When trigonal CdPb2Hg3S3Se3 in #157 is calculated with r²SCAN (remark: doubtful: it includes the strain energy of another functional's geometry), the ΔH_mix relative to CdHgSSe (P3m1) and PbHgSSe (P3m1) is 5.572 meV atom⁻¹.
When trigonal Cd2PbHg3S3Se3 in #157 is calculated with r²SCAN (remark: doubtful: it includes the strain energy of another functional's geometry), the ΔH_mix relative to CdHgSSe (P3m1) and PbHgSSe (P3m1) is -6.059 meV atom⁻¹.